Task: estimate the r2SCAN result for an O atom (bonded to 3 In; 3.61 Å from the defect) at an O vacancy (charge +2; the missing O was bonded to 2 In and 1 Ga; nearest metals Ga at 2.4 Å, In at 2.5 Å, In at 2.5 Å, Ga at 3.0 Å and Zn at 3.1 Å) in amorphous InGaZnO₄ (remark: not checked against measurements; a learned potential made the glass; without the cell's charged background, about 0.2 eV higher per unit of positive charge; with the core hole its sign may differ).
Answer: initial-state O 1s binding-energy shift (relative to its element's mean in the defect-free film) 0.25 eV and initial-state O 1s binding-energy shift (relative to the same atom without the defect) 0.11 eV